* KAgTlAlS4 in I-4: PET-OMat-S (machine-learned potential) average volume per atom 27 Å³ per atom
* ordered Mg0.5Cd0.5S in #156: r²SCAN average volume per atom 24 Å³ per atom
* ordered Sc2Ni3Sn0.5Ge1.5 in #6: r²SCAN average volume per atom 15 Å³ per atom
* Ni2CoSb8 in #2: PBEsol average volume per atom 22 Å³ per atom
* Ag3BiSe4 in I-42m, -2.4% biaxial strain in the (001) plane: PBEsol average volume per atom 27 Å³ per atom
* InCuAg2 in #156, at 16 GPa: PBEsol average volume per atom 15 Å³ per atom
* TaTi5 in #189, uniaxial [0001] strain of -2.4%: PBEsol+SOC average volume per atom 17 Å³ per atom
* Bi2CaO4 in #227: r²SCAN average volume per atom 18 Å³ per atom